Simulation summary

Within RPBE//rev-vdW-DF2, CH3OH* → CH3O* + H* on Rh(211) precovered with 2.8 CH2CHCH2/nm² (1.07 nm² cell) (remark: any barrier to entering the layer is left out) is found to have an energy of the transition state relative to the gas-phase reactant of 1.09 eV.

Within r2SCAN+rVV10//rev-vdW-DF2, HCOOH* → CHOH* + O* on Ru(10-15) with 1.2 2,4-dimethylpentadienyl ligands per nm² preadsorbed (1.69 nm² cell, dmpd: 2,4-dimethylpentadienyl) (remark: the same calculation in rev-vdW-DF2 missed its lab check on clean surfaces' barriers; any barrier to entering the layer is left out) is found to have an energy of the transition state relative to the gas-phase reactant of -0.56 eV.

Within rev-vdW-DF2, CH3OH* → CH3O* + H* on Mo(321) precovered with 6.3 Br/nm² (1.11 nm² cell) (remark: this method missed its lab check on clean surfaces' barriers; any barrier to entering the layer is left out) is found to have an energy of the transition state relative to the gas-phase reactant of -0.46 eV.

Within optB88-vdW//rev-vdW-DF2, the reaction Ir(C2H4)2(Cp)* → Ir(cyclo[CCHCHCHCH])(C2H4)2* + H* on Ir(211) (remark: the same calculation in rev-vdW-DF2 missed its lab check; the barrier may be far too high, as the path may not begin at the reactant's lowest pose; it probably has a faster way to split) is found to have an energy of the transition state relative to the gas-phase reactant of -3.51 eV.